Simulation summary

compound; system; theory; remark; Hf 4f binding energy relative to gas-phase HfF4 (solid referenced to the Fermi level, gas to the vacuum level) [eV]
m-HfO2(010) with TiN(001) top and bottom electrodes; "Hf atom (bonded to 6 O at 1.99 to 2.26 Å and 1 N at 2.69 Å; 2.7 Å into the monoclinic HfO2(010) from the electrode's outer plane) in a stack"; r²SCAN ΔSCF; "atoms' shifts narrowly missed their lab check; one small model of the interface; the stack has a lower, rebuilt form; a final state screened by an electron from the metal, up to 1 eV under the poorly screened one; the oxide's binding energies are probably too high"; -8.18